Simulation summary

| crystal | symmetry | case | functional | remark | result |
|---|---|---|---|---|---|
| hafnium zirconium lead arsenide (HfZr3Pb2As2) | #156 | - | SevenNet-0 (machine-learned potential) | - | incompressibility 98 GPa |
| intermetallic La2ScNi9 | #166 | - | DFT-r2SCAN | - | ΔH_f -0.27 eV atom⁻¹ |
| intermetallic Ta2CrCu | #123 | - | HISS | - | lowest ω_opt(Γ) (< 0 if imaginary) 97.29 1/cm |
| B2CrGaO6 | #148 | - | DFT-PBEsol | without LO-TO splitting | top zone-centre optical mode 1236 1/cm |
| intermetallic FePt2Zn | #123 | - | DFT (LDA) | - | total magnetic moment per atom 0.83 Bohr magnetons per atom |
| Al4S4SeTe | #12 | - | DFT-HSE06 | - | calculated E_g^dir 1.970 eV; median optical transition energy 4.749 eV |
| COS (carbonyl sulfide) | #160 | at 1.5 GPa | r²SCAN-L | - | CBM effective mass 1.67 m_0 |
| CSe2 (carbon diselenide) | #136 | at 3 GPa | HSE06+D3 | - | volume per atom 24.8 Å3/atom |
| tetragonal lanthanum vanadate | #141 | +2% uniaxial strain along [100], other dimensions held | DFT-PBEsol | - | CBM effective mass 1.20 m_0 |
| orthorhombic iron ditelluride | - | - | DFT-r2SCAN | without LO-TO splitting | top zone-centre optical mode 270 1/cm |
| Cl6SiSr | #225 | - | PET-MAD-S 1.6 (machine-learned potential) | - | lowest ω_opt(Γ) (< 0 if imaginary) -65.26 1/cm |
| K2CuCl3 (potassium trichlorocuprate(I)) | #139 | - | DFT-r2SCAN | - | volume per atom 26.4 Å3/atom |